amorphous In-Ga-O with In:Ga = 1:2, O atom (bonded to 1 In and 2 Ga; 2.48 Å from the defect) at an O vacancy holding one H (charge +1; as H on metal; the missing O was bonded to 1 In and 3 Ga; nearest metals Ga at 1.9 Å, Ga at 1.9 Å, Ga at 2.2 Å, In at 2.3 Å and Ga at 3.4 Å); r²SCAN (remark: not checked against measurements; a learned potential made the glass; without the cell's charged background, about 0.2 eV higher per unit of positive charge; with the core hole its sign may differ); initial-state O 1s core-level binding energy shift relative to the O average in the defect-free film 0.33 eV; defect-induced initial-state shift in the O 1s binding energy of the same atom 0.52 eV
amorphous In-Ga-Zn-O (In:Ga:Zn = 2:3:1), O atom (bonded to 1 In, 1 Ga and 1 Zn; 4.00 Å from the defect) at interstitial H (charge +1; as a hydroxyl; nearest metals Ga at 2.4 Å, Ga at 2.6 Å, In at 2.7 Å, Ga at 2.8 Å and Ga at 3.0 Å); r²SCAN (remark: not checked against measurements; a learned potential made the glass; without the cell's charged background, about 0.2 eV higher per unit of positive charge; with the core hole its sign may differ); initial-state O 1s core-level binding energy shift relative to the O average in the defect-free film 0.18 eV; defect-induced initial-state shift in the O 1s binding energy of the same atom -0.04 eV
amorphous Ga-Zn oxide (Ga:Zn = 2:1), O atom (neighbours Ga at 1.85 Å (which has 4 O), Ga at 1.88 Å (5 O), Ga at 1.93 Å (4 O); 2.61 Å from the defect) at an O vacancy (charge 0; the missing O was bonded to 2 Ga and 1 Zn; nearest metals Ga at 1.4 Å, Zn at 1.7 Å, Ga at 1.8 Å, Zn at 3.3 Å and Ga at 3.5 Å); r²SCAN (remark: not checked against measurements; a learned potential made the glass; with the core hole its sign may differ); initial-state O 1s core-level binding energy shift relative to the O average in the defect-free film 0.19 eV; defect-induced initial-state shift in the O 1s binding energy of the same atom 0.28 eV
amorphous In-Zn-O with In:Zn = 5:1, O atom (bonded to 3 In and 1 Zn; 2.85 Å from the defect) at an O vacancy holding two H (charge 0; as two H on metals; the missing O was bonded to 2 In and 1 Zn; nearest metals Zn at 1.9 Å, In at 2.2 Å, In at 2.4 Å, Zn at 3.2 Å and In at 3.4 Å); r²SCAN (remark: not checked against measurements; a learned potential made the glass; the structure isn't a minimum in HSE06; with the core hole its sign may differ); initial-state O 1s core-level binding energy shift relative to the O average in the defect-free film 0.45 eV; defect-induced initial-state shift in the O 1s binding energy of the same atom 0.10 eV
amorphous In-Ga-Zn oxide (In:Ga:Zn = 1:4:1), O atom (bonded to 1 In and 2 Ga; 3.38 Å from the defect) at an O vacancy (charge 0; the missing O was bonded to 2 Ga and 1 Zn; nearest metals Ga at 1.6 Å, Zn at 1.7 Å, Ga at 2.2 Å, Ga at 2.6 Å and In at 3.3 Å); r²SCAN (remark: not checked against measurements; a learned potential made the glass; with the core hole its sign may differ); initial-state O 1s core-level binding energy shift relative to the O average in the defect-free film 0.09 eV; defect-induced initial-state shift in the O 1s binding energy of the same atom 0.06 eV
amorphous In-Ga-O with In:Ga = 1:1, O atom (bonded to 3 In and 1 Ga; 3.97 Å from the defect) at interstitial H (charge +1; as a hydroxyl; nearest metals In at 2.5 Å, Ga at 2.7 Å, In at 2.7 Å, In at 2.8 Å and Ga at 2.9 Å); r²SCAN (remark: not checked against measurements; a learned potential made the glass; without the cell's charged background, about 0.2 eV higher per unit of positive charge; with the core hole its sign may differ); initial-state O 1s core-level binding energy shift relative to the O average in the defect-free film -0.32 eV; defect-induced initial-state shift in the O 1s binding energy of the same atom 0.03 eV
amorphous In-Ga-O with In:Ga = 1:5, O atom (bonded to 1 In and 2 Ga; 3.75 Å from the defect) at an O vacancy holding one H (charge +1; as H on metal; the missing O was bonded to 1 In and 2 Ga; nearest metals Ga at 1.9 Å, Ga at 2.1 Å, In at 2.2 Å, Ga at 3.6 Å and Ga at 3.6 Å); r²SCAN (remark: not checked against measurements; a learned potential made the glass; without the cell's charged background, about 0.2 eV higher per unit of positive charge; with the core hole its sign may differ); initial-state O 1s core-level binding energy shift relative to the O average in the defect-free film -0.16 eV; defect-induced initial-state shift in the O 1s binding energy of the same atom 0.11 eV
amorphous Ga-Zn-O with Ga:Zn = 1:1, O atom (bonded to 1 Ga and 2 Zn; 1.77 Å from the defect) at interstitial H (charge +1; as a hydroxyl; nearest metals Zn at 2.3 Å, Zn at 2.3 Å, Ga at 2.4 Å, Zn at 2.5 Å and Ga at 3.0 Å); r²SCAN (remark: not checked against measurements; a learned potential made the glass; without the cell's charged background, about 0.2 eV higher per unit of positive charge; with the core hole its sign may differ); initial-state O 1s core-level binding energy shift relative to the O average in the defect-free film 0.37 eV; defect-induced initial-state shift in the O 1s binding energy of the same atom 0.84 eV
amorphous Ga-Zn oxide (Ga:Zn = 1:2), O atom (neighbours Zn at 1.95 Å (which has 4 O), Zn at 1.95 Å (4 O), Zn at 1.99 Å (3 O), Zn at 2.06 Å (4 O); 2.98 Å from the defect) at an O vacancy (charge 0; the missing O was bonded to 1 Ga and 2 Zn; nearest metals Zn at 1.3 Å, Ga at 1.6 Å, Zn at 1.7 Å, Zn at 3.4 Å and Ga at 3.5 Å); r²SCAN (remark: not checked against measurements; a learned potential made the glass; with the core hole its sign may differ); initial-state O 1s core-level binding energy shift relative to the O average in the defect-free film -0.70 eV; defect-induced initial-state shift in the O 1s binding energy of the same atom -0.35 eV
amorphous In-Ga oxide (In:Ga = 2:1), O atom (bonded to 3 In and 1 Ga; 3.64 Å from the defect) at an O vacancy (charge +2; the missing O was bonded to 4 In; nearest metals In at 2.2 Å, In at 2.3 Å, In at 2.3 Å, In at 2.5 Å and In at 3.6 Å); r²SCAN (remark: not checked against measurements; a learned potential made the glass; without the cell's charged background, about 0.2 eV higher per unit of positive charge; with the core hole its sign may differ); initial-state O 1s core-level binding energy shift relative to the O average in the defect-free film -0.06 eV; defect-induced initial-state shift in the O 1s binding energy of the same atom 0.23 eV
amorphous In-Ga-Zn-O (In:Ga:Zn = 3:1:1), O atom (bonded to 2 In, 1 Ga and 1 Zn; 2.79 Å from the defect) at an O vacancy with one H 3.6 Å away (charge -1; as H on metal; the missing O was bonded to 2 In and 1 Zn; the metals nearest to the vacant site are In at 1.6 Å, In at 2.1 Å, In at 2.2 Å, Zn at 2.6 Å and Zn at 3.1 Å); r²SCAN (remark: not checked against measurements; a learned potential made the glass; it may ionize in a larger cell; metals trap two of the electrons, and in HSE06 such forms are almost never as stable as charge +1; without the cell's charged background, about 0.2 eV higher per unit of positive charge; with the core hole its sign may differ); initial-state O 1s core-level binding energy shift relative to the O average in the defect-free film -0.07 eV; defect-induced initial-state shift in the O 1s binding energy of the same atom 0.05 eV
amorphous Ga-Zn-O with Ga:Zn = 5:1, O atom (bonded to 2 Ga and 1 Zn; 3.28 Å from the defect) at interstitial H (charge -1; as a hydroxyl; nearest metals Ga at 2.5 Å, Zn at 2.6 Å, Ga at 2.7 Å, Zn at 2.8 Å and Ga at 3.0 Å); r²SCAN (remark: not checked against measurements; a learned potential made the glass; metals trap two of the electrons; without the cell's charged background, about 0.2 eV higher per unit of positive charge; with the core hole its sign may differ); initial-state O 1s core-level binding energy shift relative to the O average in the defect-free film 0.30 eV; defect-induced initial-state shift in the O 1s binding energy of the same atom 0.07 eV
amorphous In-Ga-Zn-O (In:Ga:Zn = 1:3:6), O atom (of a hydroxyl; neighbours Ga at 1.89 Å (which has 4 O), Zn at 2.10 Å (5 O), Zn at 2.21 Å (4 O); H at 0.977 Å; 0.98 Å from the defect) at interstitial H (charge +1; as a hydroxyl; nearest metals Zn at 2.3 Å, Ga at 2.5 Å, Ga at 2.6 Å, Zn at 2.7 Å and Ga at 3.1 Å); r²SCAN (remark: not checked against measurements; a learned potential made the glass; without the cell's charged background, about 0.2 eV higher per unit of positive charge; with the core hole its sign may differ); initial-state O 1s core-level binding energy shift relative to the O average in the defect-free film 1.48 eV; defect-induced initial-state shift in the O 1s binding energy of the same atom 1.86 eV
amorphous In-Ga-Zn-O (In:Ga:Zn = 1:2:1), O atom (bonded to 2 In and 2 Ga; 3.64 Å from the defect) at interstitial H (charge +1; as a hydroxyl; nearest metals Ga at 2.3 Å, In at 2.6 Å, Ga at 2.8 Å, Ga at 2.8 Å and Ga at 2.9 Å); r²SCAN (remark: not checked against measurements; a learned potential made the glass; without the cell's charged background, about 0.2 eV higher per unit of positive charge; with the core hole its sign may differ); initial-state O 1s core-level binding energy shift relative to the O average in the defect-free film 0.23 eV; defect-induced initial-state shift in the O 1s binding energy of the same atom 0.06 eV
amorphous In-Ga-Zn-O (In:Ga:Zn = 2:1:3), O atom (bonded to 2 In and 2 Zn; 2.93 Å from the defect) at two interstitial H from a split H2 (charge 0; as one H on metal and a hydroxyl; the metals nearest to either H are Zn at 1.7 Å, Zn at 1.8 Å, Zn at 2.2 Å, In at 2.6 Å and In at 2.8 Å); r²SCAN (remark: not checked against measurements; a learned potential made the glass; with the core hole its sign may differ); initial-state O 1s core-level binding energy shift relative to the O average in the defect-free film -0.40 eV; defect-induced initial-state shift in the O 1s binding energy of the same atom -0.10 eV
amorphous In-Zn-O with In:Zn = 2:1, O atom (bonded to 4 In; 3.98 Å from the defect) at an O vacancy (charge +2; the missing O was bonded to 3 In and 1 Zn; nearest metals Zn at 2.0 Å, In at 2.4 Å, In at 2.5 Å, In at 2.6 Å and In at 3.3 Å); r²SCAN (remark: not checked against measurements; a learned potential made the glass; without the cell's charged background, about 0.2 eV higher per unit of positive charge; with the core hole its sign may differ); initial-state O 1s core-level binding energy shift relative to the O average in the defect-free film 0.26 eV; defect-induced initial-state shift in the O 1s binding energy of the same atom 0.14 eV